Computed values

With r2SCAN+rVV10, we obtain for HfV6Te8 (P-3m1) a calculated band gap of 0.57 eV.